| compound | symmetry | system | functional | calculated band-gap energy [eV] |
|---|---|---|---|---|
| LaY2ScP4 | #74 | Imma order with 46% unlike pairs | r²SCAN | 0.00 |